Computed values

crystal & system & functional & remark & result \\
\hline
Mo substituting for Ni at the (101) twin boundary in MnP-type NiSi & one solute atom per 1.01 nm² & PBEsol & not checked against measurements; the fracture surfaces are metastable & change in ideal work of separation per segregant atom, Rice-Wang thermodynamic model, segregant remaining at its as-fractured site (negative if embrittling) -0.77 eV \\
rutile GeO$_2$ & F–As complex (F$_{O}$–As$_{Ge}$), charge +1, spin 1/2, about Cs symmetry, nucleus: As with 5 O at 1.78 to 1.94 Å, part of the defect and with the most spin & DD-PBE0 on HSE06 geometries & this charge is never the stable one; the isotropic part lacks core polarization & Fermi contact hyperfine constant of ⁷⁵As 6987 MHz; b(⁷⁵As) (anisotropic hf term, A∥ = a + 2b) 60.3 MHz \\
the aqueous equilibrium [Fe(C3H2O4)(H2O)4] + C3H2O4²⁻ ⇌ [Fe(C3H2O4)2(H2O)2]²⁻ + 2 H2O & ligand, in any protonation state: malonate & ωB97M-V/SMD//B3LYP-D4 with no outer waters & this method missed its lab check; the method's mean absolute error on like measurements is 9.3 log units & log K for binding at 25 °C 10.3; ΔG°_rxn(25 °C) -58.6 kJ mol⁻¹ \\
OH-terminated β-Ga$_2$O$_3$(010) with 5.8 terminal and 5.8 bridging hydroxyls per nm² & surface Ga atom (bonded to 5 O, and to O of the adsorbate; 1.8 Å below the adsorbate-free surface's top heavy atom) beside reacted acetylacetone (enol) (split into C5H7O2 (on Ga) and H (on O)), θ = 0.73 nm⁻² & PBEsol ΔSCF on r2SCAN+rVV10 geometries & its lab check passed, but had no case like this; other products may be lower & Ga 2p3/2 chemical shift referenced to the substrate's own Ga 2p3/2 line -0.10 eV \\
TiN(111) with a mixed O/OH termination (O:OH = 2:1) filling all sites of the next N layer & C atom (in C2H5Zn; bonded to 2 H, C and Zn) of the adsorbed product of the step O-H* + ZnEt2 → O-ZnEt* + C2H6, θ = 1.08 nm⁻² & r2SCAN ΔSCF on r2SCAN+rVV10 geometries & not checked against measurements; an idealized termination; the product may have lower forms & initial-state part of the C 1s shift (relative to C bonded to 2 H, C and Zn in gaseous ZnEt2, after adding the adsorbate-free surface's work function) -0.04 eV \\
calcium-doped InSb (F-43m) with a dopant concentration of 4.5×10²⁰ atoms/cm³ (3.12% of the indium replaced) & periodically arranged neutral impurities, cell dimensions from r2SCAN+rVV10 for the undoped crystal, no spin-orbit interaction & TASK on r2SCAN geometries & not checked against measurements & impurity scattering potential for holes (rms matrix element times cell volume) at q = 0.48 Å⁻¹ and 0.25 eV from the valence band edge 53 eV Å³ \\
reaction TiI₄* + SiI₃* → TiI₃* + SiI₄* on Si/Ti-terminated C54-TiSi₂(131) (axes a < b < c) & - & harmonic transition-state theory on rev-vdW-DF2 & this method missed its lab check on barriers; only an estimate, as no saddle converged; a reactant or product has no intact minimum & log10 of the forward reaction rate per site in s⁻¹ at unit coverages and 200 °C 0.5; log10 of the forward reaction rate per site in s⁻¹ at unit coverages and 300 °C 2.6; log10 of the forward reaction rate per site in s⁻¹ at unit coverages and 400 °C 4.1 \\
OH-covered amorphous Al$_2$O$_3$ (7.2 nm⁻²) & etch step *Al + *OH + HF(g) → *Al-F + H2O(g) (HF turning OH into H2O), cell area 1.11 nm² & HSE06-D3(BJ)//r2SCAN+rVV10 & not checked against measurements; one patch of a glass that a learned potential made; other bonds change too; the surface is metastable, as it has a lower form & binding energy of the reactant on the surface before reaction (negative if bound) -0.95 eV; ΔE$_{rxn}$ (separated reactants → separated products) -0.05 eV; ΔE from separated reactants to adsorbed products, prior to desorption -0.73 eV \\